Simulation summary

Crystal & Space group & System & measured & Method & Remark & Result \\
\hline
orthorhombic CaLu$_{2}$O$_{4}$ & Pnma & - & - & HSE06 & - & theoretical smallest valence-to-conduction band separation at the same k-point 5.35 eV; theoretical band gap with SOC 5.32 eV \\
orthorhombic AuMgYb & Pnma & - & - & r²SCAN & - & net magnetization 0.0 μ_B/atom \\
monoclinic O$_{4}$ScTa & C2/m & - & - & HSE06 & - & theoretical energy gap 5.2 eV \\
orthorhombic Cu$_{3}$PS$_{2}$Se$_{2}$ & Pmn2$_{1}$ & point defect Ru$_\text{P}$ & - & the study of a defect (r²SCAN, against HSE06's band edges) & - & defect formation energy (DFE) with E$_{F}$ at the center of the band gap, under defect-favoring growth conditions 1.24 eV \\
tetragonal Ba$_{2}$Si$_{3}$SnZn$_{4}$(103) slab & P4mm & - & - & RPBE & - & C adsorption energy (RPBE) 2.82 eV \\
rhombohedral Hf$_{5}$N$_{8}$Sc$_{3}$(01$\bar{1}$2) slab & R$\bar{3}$m & - & - & RPBE & on the ScHfN2 side of (01−12), with the saddle 0.12 eV below the gas & RPBE activation energy for H$_{2}$O dissociation from the gas phase 0.00 eV \\
cubic EuO(311) slab & Fm$\bar{3}$m & - & EuO (Fm-3m): work function 2 eV & r²SCAN+rVV10 & - & work function φ 2.5 eV \\
trigonal OZr$_{2}$ & P312 & - & - & r²SCAN & - & E$_{ad}$ of F using r²SCAN -3.063 eV \\
trigonal Cu$_{2}$NaS$_{2}$ & P$\bar{3}$m1 & - & - & r²SCAN & - & bulk modulus B$_{0}$ 60 GPa \\
orthorhombic Gd$_{2}$O$_{7}$Si$_{2}$ & Pnma & - & - & HSE06 & - & theoretical smallest valence-to-conduction band separation at the same k-point 6.87 eV; theoretical band gap with SOC 6.74 eV \\
rhombohedral In$_{3}$Te$_{4}$ & R$\bar{3}$m & orbitals: In Te & - & r²SCAN+rVV10 & - & In-s character of the states at the Fermi energy in an isolated layer 32 %; proportion of indium p states in the Fermi-level density of states of the isolated monolayer 22 %; Te-s character of the states at the Fermi energy in an isolated layer 2 %; proportion of tellurium p states in the Fermi-level density of states of the isolated monolayer 41 % \\
Mg2Cd2TeSe3 & C2 & - & - & r²SCAN & - & electronic dielectric permittivity ε$_{el}$ (r2SCAN meta-GGA) 5.41 \\
tetragonal Ag$_{2}$CdO$_{4}$Si & I$\bar{4}$ & - & - & HSE06 & - & theoretical energy gap 1.6 eV \\
tetragonal Al$_{5}$CuW$_{2}$ & P$\bar{4}$m2 & - & - & r²SCAN & - & ΔH$_{f}$ -0.2 eV per atom \\
PuNiC2 & Amm2 & (111) surface & - & r²SCAN & on the PuNi side of (111), next to Ni and Pu & energy of dissociatively adsorbed H$_{2}$ with adjacent fragments, using the r²SCAN functional -0.96 eV \\
triclinic K$_{2}$Cd(SeO$_{4}$)$_{2}$·2H$_{2}$O & P$\bar{1}$ & - & - & r²SCAN & - & bulk modulus B$_{0}$ 34 GPa \\
orthorhombic Ge$_{2}$Zr(010) slab & Cmcm & - & - & r²SCAN+rVV10 & - & work function φ 4.3 eV \\
BaHf4N6 & Cmcm & neutral N vacancy, N-rich & - & r²SCAN & - & E$_{form}$ 1.4 eV \\
orthorhombic GaInO$_{5}$Sn & Pnma & - & - & r²SCAN & - & G 55 GPa; Young's modulus E 148 GPa \\
monoclinic Lu$_{7}$O$_{32}$ScY$_{8}$ & Cm & - & - & r²SCAN & - & ρ$_{calc}$ 6.96 g/cm^3; energy relative to competing phases 25 meV/atom; cohesive energy 6.50 eV per atom \\
trigonal Ca$_{2}$Hg$_{7}$(0001) slab & P$\bar{3}$m1 & - & - & r²SCAN & - & r2SCAN molecular adsorption energy of CO$_{2}$ -0.08 eV \\
orthorhombic GaH$_{5}$Sr(101) slab & Pnma & - & - & G0W0@r²SCAN, with the vacuum from r²SCAN & - & G0W0 electron affinity 1.55 eV; G₀W₀ ionization energy (IE) of the lowest-energy facet 7.31 eV \\
monoclinic Ag$_{2}$CuFeO$_{4}$(010) slab & P2/m & - & - & r²SCAN+U & may be polar & surface energy per unit area 1.0 J/m^2 \\
orthorhombic Cu$_{2}$In$_{2}$MgS$_{5}$ & C222$_{1}$ & - & - & r²SCAN & - & ρ$_{calc}$ 4.20 g/cm^3; energy relative to competing phases 12 meV/atom; cohesive energy 3.73 eV per atom \\